Simulation summary

Crystal	Space group	Method	E_form [eV/atom]	measured
PtLi8N2	P6/mmm	r²SCAN+rVV10	-0.3	-
Tl2MgLi	Fm-3m	PBEsol	-0.2	-
FeHfNaH6	F-43m	r2SCAN	-0.3	-
K3Ag3N2	R-3m	r2SCAN	0.2	-
RbCaLuCN2F4	Pnma	r2SCAN	-2.7	-
Ti2HfSb	P42/mmc	r2SCAN	-0.4	-
HgCsCl3	Pmm2	r²SCAN+rVV10	-1.5	-
Zn4ScLi	Pmmm	r²SCAN+rVV10	-0.3	-
potassium metasilicate (K2SiO3)	Cmcm	r2SCAN	-2.5	K2SiO3 (phase not stated): formation enthalpy = -1548.1 kJ/mol (single crystal, 298.15 K, HF solution calorimetry)
Rb4Ta3SbO12	C2	r2SCAN	-2.6	-
Hg2YLu	Fm-3m	PBE	-0.5	-
InPd2K2	P4/nmm	r2SCAN	-0.3	-